Ir(CH₂CHCHCH₂)* + O* -> Ir* + CH₂CHCH(CH₂)O* on iridium(100); r2SCAN+rVV10//rev-vdW-DF2 (remark: this method puts whole depositions too far uphill); reaction energy for separately adsorbed reactants and products 0.57 eV
the reaction BHF2* → BHF* + F* on Rh(100); rev-vdW-DF2 (remark: not checked against measurements); reaction energy for separately adsorbed reactants and products 0.50 eV